Calculated properties

[rev-vdW-DF2] Q³ α-cristobalite SiO₂(101) surface (4.9 SiOH nm⁻²), band of the Si-O stretch of O bonded to Hf and Si (mixed with the bend of OH bonded to Si; the higher in wavenumber of 2 such; one mode per cell) at the reacting site after the step Hf-O-H* + SiH(NMe2)3 → Hf-O-SiH(NMe2)2* + HNMe2 (earlier: HfCl4 binds at O-H and loses Cl as HCl, then H2O replaces the grafted group's Cl with OH, releasing HCl (three times)), supercell cross-section 1.6 nm² (remark: the product may have lower forms): bond length averaged over the stretching bonds = 1.617 Å
[r2SCAN with HSE06 band edges] MgZn3Se4 [P-43m], vanadium (V, which isn't a vacancy) on Mg's site, an ordered alloy (remark: such peaks were too low in GaN; this method missed its lab check on levels): emission peak energy for radiative hole capture in charge state 0 = 1.25 eV
[transition-state theory on rev-vdW-DF2] isolated Ta adatom on the bare RuAl(110) surface (remark: the same calculation in r2SCAN+rVV10 missed its lab check on barriers): single-path hopping rate in the most favourable direction at 25 °C = 3.3e-17 s⁻¹, single-path hopping rate in the most favourable direction at 100 °C = 2.1e-11 s⁻¹, single-path hopping rate in the most favourable direction at 250 °C = 8.8e-05 s⁻¹, single-path hopping rate in the most favourable direction at 400 °C = 0.41 s⁻¹
[PBEsol on HSE06 geometries] 4H-SiC [P6₃mc], Cl replacing C paired with vanadium replacing Si, 4H polytype, charge +2, spin 1, on the quasi-cubic site of C and the quasi-cubic site of Si, about C3v symmetry, nucleus: Si with 4 C at 1.89 to 1.96 Å, 4.37 Å from the atom with the most spin: local spin population from Voronoi analysis = -0.001 electrons
[DFT-r2SCAN] In-Ga-O in the amorphous phase (In:Ga at. ratio 3:1), In atom (with a share of the trapped electrons; neighbours O at 2.07, 2.22, 2.23 and 2.34 Å; H at 1.70 Å; nearest metal Ga at 2.88 Å; 1.7 Å from the defect) at an O vacancy with one H 2.3 Å away (charge -1; as H on metal; the missing O was bonded to 4 In; the metals nearest to the vacant site are Ga at 1.6 Å, In at 2.2 Å, In at 2.3 Å, In at 2.6 Å and In at 3.7 Å) (remark: such values missed their lab check, which had only other elements; a learned potential made the glass; it may ionize in a larger cell; metals trap two of the electrons, and in HSE06 such forms are almost never as stable as charge +1): indium-115 quadrupolar coupling C_Q = -502 MHz, electric field gradient asymmetry parameter = 0.45
[r2SCAN+rVV10] substrate-free alpha-Al₂O₃ film (R3̄c corundum) with (011̄2) orientation and 8 layers of cations, 1 La on Al sites per 97 Å² surface cell, in the second cation layer, 2×2 supercell, bare, hkl referred to 4.8 × 4.8 × 13.0 Å (remark: not checked against measurements): mean effective coordination number (ECoN) of La = 6.2, mean lanthanum bond length ⟨d⟩ = 2.324 Å, average Bader charge on the lanthanum atoms = 2.04 e, mean bond-vector change far from the dopant atoms = 0.01 Å
[ωB97M-V/C-PCM//B3LYP-D4] aqueous HF-assisted H₂O₂ oxidation of the Si-H bond of Si(GeH₃)₃-H, a cluster model for SiGe, microsolvated by 3 additional waters, 1 M etchant with its components preassociated, oxidation in a single step (remark: this method missed its lab check): relative Gibbs energy of the pre-reactive complex (25 °C, separated reactants as zero) = 39.6 kJ mol⁻¹, G(TS) − G(separated reactants) at 25 °C for the step that forms Si–O and H–O, breaks Si–H and O–O and transfers 4 H = 149.1 kJ mol⁻¹, Gibbs free energy change from the separated reactants to the product complex at 25 °C = -378.4 kJ mol⁻¹
[DD-PBE0 on HSE06 geometries] GaN, Cd replacing Ga paired with a Ga self-interstitial, charge +1, spin 1/2, about Cs symmetry, nucleus: N with 4 Ga at 1.94 to 1.97 Å, 2.79 Å from the atom with the most spin (remark: this charge is never the stable one): a_iso(¹⁴N) = 28.5 MHz, dipolar hyperfine coupling T of ¹⁴N (A∥ = A_iso + 2T) = 2.94 MHz, quadrupolar coupling constant CQ for nitrogen-14 = 0.62 MHz, local spin population from Voronoi analysis = 0.064 electrons
[a mean-field microkinetic model on r2SCAN+rVV10//rev-vdW-DF2 (worse than guessing on published processes)] thermal ALD of Ir on Ir(211) from Ir(acac)3, then HCOOH, doses: 10 Pa for 2 s then 100 Pa for 10 s, with 5 s purges, acac: acetylacetonate (remark: this model missed its lab check; every site acts as a step edge in the model; the model has no sink for the precursor's carbon, so any that stays limits growth; self-limited growth, with solid C favoured): net areal density of Ir atoms added per cycle at 300 °C = 0.68 atoms/nm²
[RPBE//rev-vdW-DF2] Al(CH₃) on Al/Rh-terminated RhAl(110) with 8.9 preadsorbed C atoms/nm², cell cross-section 1.01 nm^2 (remark: the same calculation in rev-vdW-DF2 missed its lab check on clean surfaces; the surface itself rearranges; the layer rearranges into a lower form than its reference; may include a further rebuilding of the surface; the layer is metastable): formation energy relative to Al(s), CH₄(g) and H₂(g) = -1.40 eV, ΔE_ads relative to the clean surface (positive = weaker adsorption) = -0.76 eV
[RPBE] RuSi [Pm3̄m], sheared along [001] on (110), cell otherwise free to relax (remark: the same calculation in r2SCAN missed its lab check; in r2SCAN an instability sets in before the peak): theoretical strength in shear τth (first local maximum of the Cauchy stress) = 14.4 GPa
[DFT-r2SCAN] β-Ga2O3 (C2/m) with Re on 4.17% of the Ga sites (1.6×10²¹ cm⁻³), periodic array of neutral dopants, site beside 6 O, at the undoped r2SCAN lattice, site symmetry m, no spin-orbit coupling (remark: not checked against measurements; dopant states pin the Fermi level, so the carrier count is an estimate): calculated centroid of the majority-spin Re d-derived in-gap level, measured from the valence band maximum = 2.46 eV, calculated bottom of the majority-spin rhenium d band inside the band gap above the valence-band edge = 2.27 eV, calculated upper edge of the majority-spin Re d in-gap level relative to the VBM = 2.64 eV, filling of the majority-spin rhenium d level in the gap = 100 %, Re weight of the majority-spin Re d level in the band gap = 77 %
[r2SCAN+rVV10] fluorinated monoclinic ZrO2(-111), with 18.0 F per nm², reaction ZrBr3* + F* + HBr(g) → ZrBr4* + HF(g) at a top Zr atom (originally bonded to 6 F; already out on the surface, 6.4 Å from its lattice site), in a rebuilt form of the surface, 1.33 nm² cell (remark: not checked against measurements; a state may be metastable; the surface has many rebuilt forms, and lower ones may exist; the surface is metastable, as it has a lower form): energy of reaction for ligand uptake = 0.50 eV
[r2SCAN with half a core hole] amorphous oxide with a metal composition of In:Ga:Zn = 5:1:3, O atom (neighbours Ga at 1.93 Å (which has 4 O), Zn at 2.09 Å (5 O), In at 2.15 Å (5 O), In at 2.18 Å (6 O)), pristine structure from quench run 2, 1 eV line broadening, absolute energy scale set by the measured peak of ZnO (remark: not checked against measurements; a learned potential made the glass): absolute height of the 1st of 2 peaks in the oxygen K-edge absorption spectrum = 1.05 Mb, O K-edge XANES peak height (absolute cross section, 2nd of 2 peaks) = 1.17 Mb
[r2SCAN-D4//ωB97X-D3(BJ)] gaseous Cr(CO)4(NH3), name: amminetetracarbonylchromium (remark: not checked against measurements; the double hybrid and the other functionals disagree): ionisation energy (vertical) = 7.59 eV
[r2SCAN+rVV10] layered hexagonal (held flat) GaN with P on 2.08% of the anion sites, fully relaxed Ga₄₈PN₄₇ supercell (remark: not checked against measurements): a lattice parameter = 3.311 Å, c-axis lattice constant = 4.771 Å